{"compound": "Cs₂US₂Cl₄", "space_group": "C2/m", "method": "r2SCAN+rVV10 shifted to the HSE06 gap", "RI at 589 nm (32° from the c axis)": 1.91, "refractive index nb at 589 nm": 1.93, "index of refraction at 589 nm along a principal axis tilted 33° from a": 2.27}
{"compound": "MnH₂P₄O₁₂", "space_group": "P2₁/c", "method": "r2SCAN+U shifted to the HSE06 gap", "index of refraction at 589 nm along a principal axis tilted 32° from a": 1.57, "RI at 589 nm (30° from the c axis)": 1.58, "refractive index nb at 589 nm": 1.62}
{"compound": "Na₂FeF₅", "space_group": "C2/c", "method": "r2SCAN+U shifted to the HSE06 gap", "refractive index along the c axis at 589 nm": 1.42, "refractive index nb at 589 nm": 1.45, "index of refraction for 589 nm light polarized perpendicular to the bc-plane": 1.45}
{"compound": "C₃₀H₃₈O₆", "space_group": "P1̄", "method": "r2SCAN+rVV10 shifted to the HSE06 gap", "index of refraction at 589 nm along a principal axis tilted 57° from a": 1.54, "index of refraction at 589 nm along a principal axis tilted 33° from a": 1.79, "index of refraction at 25° to the b-axis for a wavelength of 589 nm": 2.37}
{"compound": "K2BaAm2O7", "space_group": "I4/mmm", "method": "r2SCAN shifted to the HSE06 gap", "ordinary refractive index at 589 nm": 2.18, "refractive index along the c axis at 589 nm": 2.23}
{"compound": "MnCr2V3(PO4)6", "space_group": "P1", "method": "r2SCAN+U shifted to the HSE06 gap", "index of refraction at 45° to the b-axis for a wavelength of 589 nm": 1.72, "index of refraction at 589 nm along a principal axis tilted 48° from a": 1.75, "RI at 589 nm (25° from the c axis)": 1.86}
{"compound": "Sb₃AsTe₆", "space_group": "P2₁/m", "method": "r2SCAN shifted to the HSE06 gap with spin–orbit coupling", "refractive index nb at 589 nm": 4.17, "index of refraction at 589 nm along a principal axis tilted 11° from a": 4.91, "RI at 589 nm (33° from the c axis)": 5.15}
{"compound": "Na2LiHgF6", "space_group": "P1", "method": "r2SCAN shifted to the HSE06 gap", "RI at 589 nm (55° from the c axis)": 1.25, "index of refraction at 52° to the b-axis for a wavelength of 589 nm": 1.91, "index of refraction at 589 nm along a principal axis tilted 21° from a": 2.03}
{"compound": "Sn₅(BF₄)F₉", "space_group": "P2₁/c", "method": "r2SCAN+rVV10 shifted to the HSE06 gap", "refractive index nb at 589 nm": 1.78, "index of refraction at 589 nm along a principal axis tilted 14° from a": 1.78, "RI at 589 nm (15° from the c axis)": 1.79}
{"compound": "RbLaPuCl₆", "space_group": "P3̄1c", "method": "r2SCAN+rVV10 shifted to the HSE06 gap", "ordinary refractive index at 589 nm": 2.51, "refractive index along the c axis at 589 nm": 1.71}
{"compound": "TlScSeS", "space_group": "R3m", "method": "r2SCAN+rVV10 shifted to the HSE06 gap", "ordinary refractive index at 589 nm": 3.09, "refractive index along the c axis at 589 nm": 3.30}
{"compound": "Ba₃ReO₅Cl₂", "space_group": "Cmcm", "method": "r2SCAN shifted to the HSE06 gap", "index of refraction for a-polarized light (589 nm)": 1.91, "refractive index nb at 589 nm": 1.87, "refractive index along the c axis at 589 nm": 1.90}